| Compound | Space group | Case | Theory | Remark | Result |
|---|---|---|---|---|---|
| LaAlSi2 (lanthanum aluminum silicide) | P-3m1 | - | r²SCAN | - | resistivity ρ at 300 K 29.0 uOhm cm |
| Sn2Nb2O7 (tin niobium oxide) | C2/m | hole-type charge carriers | HSE06 with spin–orbit coupling | - | Seebeck coefficient (1e+18 cm⁻³ doping, 300 K) 505 μV K⁻¹; Seebeck coefficient (1e+19 cm⁻³ doping, 300 K) 309 μV K⁻¹; Seebeck coefficient (1e+20 cm⁻³ doping, 300 K) 132 μV K⁻¹; Seebeck coefficient (1e+21 cm⁻³ doping, 300 K) 36 μV K⁻¹ |
| Mg(BF4)2 | C2/m | - | r²SCAN+rVV10 | - | RMS atomic displacement (F, a axis, 298 K) 0.139 angstrom; r.m.s. amplitude of vibration of fluorine parallel to the b axis at 298 K 0.141 angstrom; root mean square atomic displacement (F, ∥ c, 298 K) 0.157 angstrom |
| SbBO4 | I41/amd | - | r²SCAN | - | phonon cut-off frequency ν_max 1150 cm-1; ωLO,max at Γ 1148 cm-1; phonon band center 534 cm-1; first-moment Debye temperature 1025 K; max. phononic bandgap width 66 cm-1; vibrational energy at 0 K 99.4 meV atom⁻¹ |
| AgCd2AlTe4 (silver cadmium aluminum telluride) | I-42m | - | r²SCAN+rVV10 | - | linear strain along a (%) per 1% increase in volume 0.33; percentage change in lattice constant c for a volume change of 1% 0.34 |
| Ag2CuPtO4 (silver copper platinum oxide) | P2/m | - | r²SCAN | - | phonon cut-off frequency ν_max 684 cm-1; phonon band center 313 cm-1; first-moment Debye temperature 601 K; max. phononic bandgap width 22 cm-1; vibrational energy at 0 K 58.3 meV atom⁻¹; specific heat cv at 298 K 0.294 kJ/(kg K) |
| MgSn(PO4)2 | C2/m | for T = 300 K | r²SCAN | - | v_median of heat carriers along the axis of largest κ 2.7 km s⁻¹; median lifetime of heat-carrying phonons along the direction of highest thermal conductivity 6.3 ps |
| ThRhSb (thorium rhodium antimonide) | F-43m | - | r²SCAN+rVV10 | - | Th root mean square displacement (1D RMSD) at 0 K 0.028 angstrom; Rh root mean square displacement (1D RMSD) at 0 K 0.041 angstrom; Sb root mean square displacement (1D RMSD) at 0 K 0.034 angstrom |
| NaGaGe2O6 pyroxene | - | for T = 300 K | r²SCAN | - | median mean free path of heat-carrying phonons 19 nm; median group speed of heat-conducting phonon modes 3.2 km s⁻¹; median lifetime of heat-carrying phonons 5.3 ps |
| ilmenite-type AgSbO3 | - | hole-type charge carriers | r²SCAN with spin–orbit coupling | The undoped crystal's own electrons and holes change the coefficient by 10 μV/K or more up to 10¹⁹ per cm³ at 600 K and up to 10²⁰ at 900 K, and the second set's often at heavier doping and lower temperature too. Those values, of which some even have their sign reversed, hang on the gap, and on giving electrons and holes the same relaxation time. r2SCAN usually makes a gap too narrow. HSE06 gives these bands a gap of 1.79 eV | Seebeck coefficient (1e+18 cm⁻³ doping, 900 K) -269 μV K⁻¹; Seebeck coefficient (1e+19 cm⁻³ doping, 900 K) -92 μV K⁻¹; Seebeck coefficient (1e+20 cm⁻³ doping, 900 K) 420 μV K⁻¹; Seebeck coefficient (1e+21 cm⁻³ doping, 900 K) 252 μV K⁻¹ |
| Sn4GeTe5 | I4 | hole-type charge carriers | r²SCAN with spin–orbit coupling | The undoped crystal's own electrons and holes change the coefficient by 10 μV/K or more up to 10¹⁹ per cm³ at 600 K and up to 10²⁰ at 900 K, and the second set's often at heavier doping and lower temperature too. Those values hang on the gap, and on giving electrons and holes the same relaxation time. r2SCAN usually makes a gap too narrow. HSE06 gives these bands a gap of 0.35 eV | largest ratio of power factor to scattering time at room temperature 23 ×10¹⁰ W/(m K² s); largest ratio of power factor to scattering time at 600 K 68 ×10¹⁰ W/(m K² s); largest ratio of power factor to scattering time at 900 K 110 ×10¹⁰ W/(m K² s) |
| BaMn(PO4)F2 | P2_1/c | - | r²SCAN+U | - | average on-site harmonic force constant for barium 93 N/m; average on-site harmonic force constant for manganese 354 N/m; average on-site harmonic force constant for phosphorus 969 N/m; average on-site harmonic force constant for oxygen 326 N/m; average on-site harmonic force constant for fluorine 106 N/m |